Computed values

With r²SCAN+rVV10, we obtain for rhombohedral Bi$_2$SSe$_2$ in No. 160 a calculated smallest direct gap of 0.847 eV.
With rev-vdW-DF2, we obtain for Ga3Se2S in P3m1 (+0.75% biaxial strain in the (0001) plane) a calculated smallest direct gap of 0.577 eV.
With HSE06+D3, we obtain for SrAt2 in P-3m1 a calculated smallest direct gap of 3.785 eV, a shear modulus (Hill average) of 4.65 GPa, a Young's modulus (Hill average) of 11.84 GPa, an elastic constant C11 of 21.43 GPa, an elastic constant C12 of 5.88 GPa and an elastic constant C13 of 4.68 GPa.
When AgAlSe2 (I-42d) is measured, the band gap is 2.55 eV (chalcopyrite). Calculations on chalcopyrite AgAlSe2 in I-42d with evGW@r²SCAN yield a calculated smallest direct gap of 2.652 eV.
With DFT-HSE06, we obtain for alpha-germanium telluride (shear strain of +4.5% between the [1$\bar{1}$00] and [11$\bar{2}$0] directions) a calculated smallest direct gap of 0.962 eV, an energy relative to the unstrained cell of 6.728 meV/atom and a shear stress of 1.737 GPa.
With DFT-HSE06, we obtain for In5AlP5Sb in Pmm2 (-1% uniaxial strain along [100]) a calculated smallest direct gap of 0.988 eV.
With DFT-HSE06, we obtain for trigonal ordered AgCl$_{0.5}$I$_{0.5}$ in No. 156 (uniaxial strain ∥ [11$\bar{2}$0]: +1.5%, transverse dimensions constant) a calculated smallest direct gap of 1.673 eV.
With DFT-HSE06, we obtain for orthorhombic B$_2$GaSb$_3$ in No. 44 a calculated smallest direct gap of 1.009 eV.
Calculations on rhombohedral Hf$_2$O$_6$SnSr in No. 146 with DFT-PBEsol yield a calculated smallest direct gap of 2.821 eV.
Calculations on trigonal Cd$_2$Hg$_4$S$_3$Se$_3$ in No. 156 (under biaxial strain of +3.6% in the (0001) plane, other dimensions fixed) with DFT-HSE06 yield a calculated smallest direct gap of 0.305 eV.
Calculations on monoclinic Ga$_2$SSe$_2$ in No. 9 with DFT-HSE06 yield a calculated smallest direct gap of 2.639 eV and a hole mass (harmonic mean over directions) of 0.541 m_e.
Calculations on monoclinic Bi$_2$O$_7$Sr$_2$ in No. 12 with DFT-HSE06 yield a calculated smallest direct gap of 2.911 eV.
With DFT-HSE06, we obtain for rhombohedral Cd$_2$STe$_4$Zn$_3$ in No. 160 a calculated smallest direct gap of 1.057 eV.
With DFT-r2SCAN, we obtain for tetragonal AlH$_5$Na$_2$ in No. 123 (under biaxial strain of +3.6% in the (110) plane, other dimensions fixed) a calculated smallest direct gap of 2.641 eV.
With DFT-PBEsol, we obtain for Cs3Rb2AuBiSb in R3m a calculated smallest direct gap of 1.089 eV.
Calculations on monoclinic ClI$_5$K$_2$Na$_4$ in No. 12 with HSE12 yield a calculated smallest direct gap of 4.816 eV.
As measured, unstrained Cu2ZnSiS4 (wurtz-stannite, Pmn21) has a smallest direct gap of 3.48 eV (single crystal, E parallel to c, extrapolated to 0 K, piezoreflectance). With DFT-HSE06, we obtain for orthorhombic copper zinc silicon sulfide (uniaxial strain ∥ [001]: +1.5%, transverse dimensions constant) a calculated smallest direct gap of 2.638 eV and a median energy of the optical transitions of 7.349 eV.
Calculations on orthorhombic indium gallium aluminum antimonide In3GaAlSb5 in Imm2, no. 44 with OFR2 (remark: doubtful: the gap is so narrow that the bands may be crossed or inverted) yield a calculated smallest direct gap of 0.106 eV.
With HISS, we obtain for ScOF in R-3m a calculated smallest direct gap of 7.215 eV.
With GW (G₀W₀@r²SCAN), we obtain for orthorhombic C$_2$N$_2$Se$_3$ in No. 62 a calculated smallest direct gap of 3.979 eV.
Calculations on orthorhombic AsBe$_2$N$_3$ in No. 36 with DFT-HSE06 yield a calculated smallest direct gap of 5.520 eV.
With MVS, we obtain for monoclinic FGaN in No. 12 a calculated smallest direct gap of 3.508 eV.
With GW (G₀W₀@r²SCAN), we obtain for rhombohedral Ba$_2$O$_8$SrV$_2$ in No. 166 a calculated smallest direct gap of 6.498 eV.
With r²SCANh, we obtain for Ag2HfSeO6 in Fm-3m (on the lattice of Ag2HfTeO6) a calculated smallest direct gap of 2.160 eV.
With DFT-HSE06, we obtain for triclinic AuCdF$_5$ in No. 2 a calculated smallest direct gap of 4.554 eV.
Calculations on trigonal AgF$_6$KPt in No. 149 with DD-r²SCANH yield a calculated smallest direct gap of 6.460 eV.
With HSE06+D3(BJ), we obtain for monoclinic BiP$_2$SbTe$_6$ in No. 8 (-1.5% biaxial strain parallel to (100)) a calculated smallest direct gap of 0.600 eV.
With HSEsol, we obtain for trigonal Br$_6$CdSn$_2$ in No. 162 (using the Pb$_2$CdBr$_6$ cell parameters) a calculated smallest direct gap of 2.875 eV.
With DFT-r2SCAN, we obtain for CsPbI2Br in Pmmm a calculated smallest direct gap of 2.708 eV.
With DFT-HSE06, we obtain for orthorhombic SSe$_2$TeZn$_4$ in No. 21 a calculated smallest direct gap of 2.312 eV.
With PBEsol+D3, we obtain for rhombohedral Cl$_6$MgSn in No. 148 a calculated smallest direct gap of 1.911 eV.
With DFT (LDA), we obtain for tetragonal As$_4$BeSi$_2$Zn in No. 121 a calculated smallest direct gap of 0.548 eV.